DFT results

[r²SCAN] Ti₂InN MAX phase: high-frequency edge of the phonon DOS = 580 cm⁻¹, phonon band center = 291 cm⁻¹, equivalent Debye temperature for the first phonon frequency moment = 558 K, largest phonon band gap = 163 cm⁻¹, zero-point energy correction = 54.1 meV per atom, specific heat c_v at 298 K = 0.368 J/g·K